Calculated properties

bare Cu(111), surface Cu atom (bonded to 9 Cu, and to S of the adsorbate; level with the adsorbate-free surface's top heavy atom) beside intact adsorbed SO2, coverage 1.14 per nm² | r²SCAN ΔSCF on r²SCAN+rVV10 geometries | binding energy of the Cu 2p3/2 photoemission line (zero at the Fermi level, calibrated using one measured line): 932.98 eV | ΔBE(Cu 2p3/2) vs. the substrate peak: 0.18 eV | Cu 2p3/2 initial-state shift vs. the substrate line: 0.35 eV | core-hole screening contribution to the Cu 2p3/2 BE shift relative to the substrate signal: -0.17 eV